LAK on r²SCAN geometries run on low-density non-crystalline InGaZnO4 (mass density 5.53 g/cm³), In atom (neighbours O at 2.10, 2.10, 2.19, 2.21, 2.22 and 2.35 Å; nearest metal In at 3.23 Å; 4.65 Å from the defect) at an O vacancy holding one H (charge 0; as H on metal; the missing O was bonded to 2 In and 1 Zn; nearest metals In at 1.9 Å, In at 2.3 Å, Zn at 2.4 Å, In at 3.2 Å and Zn at 3.3 Å) (remark: not checked against measurements; a learned potential made the glass; the isotropic part lacks core polarization; this form is never the stable one in HSE06) finished: isotropic ¹¹⁵In hyperfine coupling = 62.5 MHz, principal ¹¹⁵In hyperfine value (smallest in size) = 61.2 MHz, principal ¹¹⁵In hyperfine value (middle in size) = 62.0 MHz, principal ¹¹⁵In hyperfine value (largest in size) = 64.2 MHz